Calculated properties

Mg3Cd (P63/mmc) by rVV10 → longitudinal speed of sound 4.35 km/s, transverse speed of sound 2.34 km/s, Debye temperature 278 K; vs experiment: Debye temperature = 290 K
AuBe5-type ZrNi5 by revPBE+D3 → longitudinal speed of sound 6.12 km/s, transverse speed of sound 3.41 km/s, Debye temperature 493 K; vs experiment: Debye temperature = 485 K (AuBe5 type)